Calculated properties

interstitial O at the asymmetric 35.4° grain boundary (1 -4 1)/(-11 -4 5) (Σ27) in fcc Rh, site ranked 104 of 146 from the most stable by a learned potential, 1.09 solute atoms per nm²; r2SCAN meta-GGA (remark: not checked against measurements); energy of segregation from the most favorable bulk Rh site (negative for exothermic segregation) -0.63 eV